First-principles data

| Crystal | Symmetry | Case | Functional | Highest local vibrational mode (LVM) frequency with only this atom allowed to move [cm^-1] |
|---|---|---|---|---|
| quartz (silica) | P3221 | fluorine on the oxygen site, charge -1, C1 symmetry, atom: the defect's F, with 1 Si as neighbours | PBEsol at r²SCAN's lattice | 518 |